Computed values

compound; symmetry; system; theory; result
monoclinic ZrTiO4 (zirconium titanium oxide); P2/c, no. 13; (0 0 1) slab, slab thickness = 10.2 Å; vdW-DF-cx; conduction band minimum below the vacuum level 3.91 eV
TiTaS2; Imm2; (100) surface, 6.6 Å film; PBE; "⟨dNN⟩ 2.432 Å; film thickness measured between the outermost atomic centers 5.230 Å; shortest interatomic distance d_min 2.382 Å"